formula & space group & functional & result \\
\hline
rhombohedral Ca2Pt6AlB & R-3m, No. 166 & r2SCAN meta-GGA & CIELAB lightness L* 78; CIE a* -1; CIE b* 0.00; colour coordinate C* (CIELAB) 1 \\
tetragonal CsIrP & P4/nmm, No. 129 & r2SCAN+rVV10 & magnetic polarization J 0.032 T; spin polarisation P(EF) 1 % \\
rhombohedral SrSc2MgAu4 & R-3m, No. 166 & r2SCAN meta-GGA & hyperbolic bandwidth 0.00 eV; average interband dielectric loss factor ε″ over the 800–2500 nm band 46 \\
PrRh3B & Pm-3m & r2SCAN meta-GGA & unscreened Drude plasma frequency ħω_p 3.75 eV; lowest plasmon frequency 7.49 eV; solar absorptance αs (opaque) 49 %; VLT (10 nm film) 17 %; average interband dielectric loss factor ε″ over the 800–2500 nm band 14 \\
orthorhombic Ca2Pt5Be4 & Fmmm, No. 69 & r2SCAN meta-GGA & hyperbolic bandwidth 0.00 eV; average interband dielectric loss factor ε″ over the 800–2500 nm band 43 \\
orthorhombic MgPt2P & Pnma, No. 62 & r2SCAN meta-GGA & heat of formation -0.7 eV per atom \\
monoclinic Mg8Cu2Ag & C2/m, No. 12 & r2SCAN meta-GGA & hyperbolic bandwidth 0.00 eV; average interband dielectric loss factor ε″ over the 800–2500 nm band 47 \\
rhombohedral LaCo2Ga & R-3m, No. 166 & r2SCAN meta-GGA & total magnetic moment per atom 0.0 μB per atom \\